Computed values

lithium thiophosphate [P4̄3m, #215] by LAK -> formation energy per atom -1.11 eV per atom
La₃Zn₂Al [P4/mmm, #123] by SG4 -> formation energy per atom -0.29 eV per atom
V₈Ir [I4/mmm, #139] by AM05 (remark: doubtful: it includes the strain energy of another functional's geometry) -> formation energy per atom -0.22 eV per atom
Zn2Cd3SSe4 [Imm2] by r2SCAN meta-GGA -> formation energy per atom -0.80 eV per atom
Fr₂AgAsCl₆ [Fm3̄m, #225] by PET-MAD-S 1.6+D3(BJ) (machine-learned potential) -> formation energy per atom -1.50 eV per atom
LiCuGa2S4 [I-4] by SevenNet-0 (machine-learned potential) -> formation energy per atom -0.81 eV per atom
GaAl₃PAs₃ [Cm, #8] by LAK (remark: doubtful: it includes the strain energy of another functional's geometry) -> formation energy per atom -0.59 eV per atom
TaNiGe [P6̄m2, #187] by OFR2 -> formation energy per atom -0.30 eV per atom
Zr₃Se₃S₂Te [P1, #1] by rVV10 -> formation energy per atom -1.36 eV per atom
RbC2N2Br [C2/m] by PET-MAD-S 1.6 (machine-learned potential) -> formation energy per atom -0.02 eV per atom
Zn₂Pd₃PtSi₄ [C2, #5] by PET-OMat-S (machine-learned potential) -> formation energy per atom -0.41 eV per atom
Nb₆IrSn [Pm3̄, #200] by DFT (PBEsol) -> formation energy per atom -0.29 eV per atom
SnB₂O₃Br₂ [P31m, #157] by HSE06 hybrid DFT (remark: doubtful: it includes the strain energy of another functional's geometry) -> formation energy per atom -1.41 eV per atom
HfZrCS [R3m] by DFT (PBEsol) -> formation energy per atom -1.46 eV per atom
MgZn₃S₂Se₂ [Amm2, #38] by PET-OMat-S (machine-learned potential) -> formation energy per atom -0.89 eV per atom
HfZr₃Ga₂ [Fmm2, #42] by HSE06 hybrid DFT (remark: doubtful: it includes the strain energy of another functional's geometry) -> formation energy per atom -0.50 eV per atom
MgHgS₂ [R3m, #160] by WC -> formation energy per atom -0.81 eV per atom
Ti₄InGeN₂ [P6̄m2, #187] by SOGGA11 -> formation energy per atom -1.18 eV per atom
Pb3CdS4 [Pmmm] by DFT (PBEsol) -> formation energy per atom -0.54 eV per atom
Mg5Ti3 [I4/mmm] by HSE06 hybrid DFT (remark: doubtful: it includes the strain energy of another functional's geometry) -> formation energy per atom 0.28 eV per atom
YScV2O8 [I-4m2] by DFT-LDA -> formation energy per atom -3.29 eV per atom
Tl₂PdF₃Br [Amm2, #38] by HSE06 hybrid DFT -> formation energy per atom -1.45 eV per atom
TaMnRu₂ [P4/mmm, #123] by AM05 (remark: doubtful: it includes the strain energy of another functional's geometry) -> formation energy per atom -0.18 eV per atom
antiperovskite SnY₃C by r2SCAN-L -> formation energy per atom -0.76 eV per atom